{"formula": "Co1 Fe6", "sg": "R-3", "xc": "EAM (force field)", "lowest zone-centre optic mode frequency (negative when imaginary) [cm-1]": 113.6}
{"formula": "Mo2PtPd6", "sg": "C2/m", "xc": "PET-OMat-S (machine-learned potential)", "lowest zone-centre optic mode frequency (negative when imaginary) [cm-1]": 90.12}